First-principles data

Formula; Symmetry; Theory; Result
BaCaSe6; Amm2, #38; DFT-PBEsol; highest zone-centre vibration of the computed cell 271.9 cm⁻¹
LaNbO4; Cmc21, #36; DFT-r2SCAN; highest zone-centre vibration of the computed cell 803.7 cm⁻¹
KRb3Sr4As4; I4mm, #107; Hartree-Fock+SOC; highest zone-centre vibration of the computed cell 164.2 cm⁻¹
Mn6FeCoNi4; I4/mmm, #139; MEAM (force field); "highest zone-centre vibration of the computed cell 301.2 cm⁻¹; energy of mixing from Mn3FeNi2 and Mn3CoNi2 in the P4/mmm structure -2.362 meV/atom"
Cs2Na2MgZnO4; C2, #5; DFT-r2SCAN; "highest zone-centre vibration of the computed cell 531.4 cm⁻¹; energy of mixing from CsNaZnO2 and CsNaMgO2 in the C2/c structure -2.396 meV/atom"
RbKTl2Br4; P2/m, #10; DFT-HSE06; highest zone-centre vibration of the computed cell 104.4 cm⁻¹
La4Te2Se2H3F; Cm; DFT-r2SCAN; "highest zone-centre vibration of the computed cell 965.6 cm⁻¹; energy of mixing from La2TeSeH2 and La2TeSeF2 in the P-6m2 structure 2.705 meV/atom"
chalcopyrite CuGaTe2; I-42d; DFT-r2SCAN; highest zone-centre vibration of the computed cell 205.3 cm⁻¹
Sn2SeS; Pm, #6; rVV10; "highest zone-centre vibration of the computed cell 227.1 cm⁻¹; energy of mixing from SnS and SnSe in the P21/m structure 7.101 meV/atom"
NiPdAg2O4; P2/m, #10; DFT-r2SCAN; highest zone-centre vibration of the computed cell 638.7 cm⁻¹
BeF2; I-42d, #122; SevenNet-l3i5 (machine-learned potential); highest zone-centre vibration of the computed cell 776.4 cm⁻¹
RbAuO2; Cmcm; DFT-PBEsol; highest zone-centre vibration of the computed cell 600.8 cm⁻¹
CuGaSeTe; I212121; DFT-PBEsol; highest zone-centre vibration of the computed cell 221.1 cm⁻¹
CsRb2KI4; Cmmm, #65; WC; "highest zone-centre vibration of the computed cell 101.6 cm⁻¹; energy of mixing from Rb3KI4 and Cs3KI4 in the Cmmm structure -1.057 meV/atom"
LaAsO4; I41/amd, #141; DFT-PBEsol; highest zone-centre vibration of the computed cell 827.3 cm⁻¹
CsRb4AgO2Te; P4/mmm; r2SCAN+D4; "highest zone-centre vibration of the computed cell 526.9 cm⁻¹; energy of mixing from Cs5AgO2Te and Rb5AgO2Te in the P4/mmm structure 2.378 meV/atom"